DFT results

[r²SCAN+rVV10] pristine W(110), Mo(CO)6 adsorbed on a full inhibitor layer of (dimethylamino)trimethylsilane (bound by SiMe3(NMe2) → SiC5H14N* + ½ H2; 2.0 per nm²), less one molecule per cell,, 1.48 nm² cell: minimum O(molecule)–W(surface) distance = 2.27 Å, height of the precursor Mo atom above the topmost heavy atom of the undisturbed layer = 0.3 Å, net Bader charge of the adsorbed molecule = -0.24 e